{"compound": "YScGaN3", "space_group": "Imm2", "method": "LAK", "computed electronic band gap [eV]": 1.59}
{"compound": "Zn3SSe2", "space_group": "P3m1", "method": "evGW0@r2SCAN", "computed electronic band gap [eV]": 2.83}